DFT results

According to r2SCAN+rVV10, Cs<sub>2</sub>Sn<sub>2</sub>O<sub>3</sub> (space group Pmmn) has a computed band gap E<sub>g</sub> of 1.5 eV.
According to DFT-r2SCAN, Li3(SO4)Cl (space group P4/nmm) has an atomic volume of 11 Å³/atom.